First-principles data

Compound	Space group	Theory	Remark	ΔE_mix vs. R-3m YCl and R-3m LaCl [meV per atom]
Cl6LaY5	Cm	DFT-LDA	doubtful: it includes the strain energy of another functional's geometry	2.394